Computed values

BaO₆ (space group C2/c); r²SCAN; volume 16 Å³ per atom